rhombohedral Mg2Pd4AlSn in #166 was studied in r²SCAN, with independent particles, where its Im(ñ) of the film at 248 nm equals 1.95 and its real part of the film's complex refractive index at 248 nm equals 1.67.
orthorhombic Ca2Cr2O5 in #46 was studied in r²SCAN+U, where its volume per atom equals 12.2 Å^3/atom.